[rVV10] α-GeSe, -1.5% biaxial strain in the (001) plane: lowest optical phonon at the zone centre (negative if imaginary) = 28.87 cm⁻¹
[PET-OMAD-S (machine-learned potential)] TaSrP₂O₈ (C2/m, #12), +2% biaxial strain in the (001) plane, other dimensions held: lowest optical phonon at the zone centre (negative if imaginary) = 52.74 cm⁻¹